Formula & System & Functional & Remark & Energetically favoured defect charge q throughout the energy gap of single-layer MoS$_2$ [e] \\
\hline
O vacancy near the interface of amorphous HfO$_2$ on single-layer MoS$_2$ & site in the amorphous HfO$_2$ film, 6.1 Å off interface 1, CN = 3 (Hf) & r2SCAN+rVV10 & one site in one model; shallow levels aren't counted; includes a wider rearrangement of the stack; a lower structure may be missing & 2 \\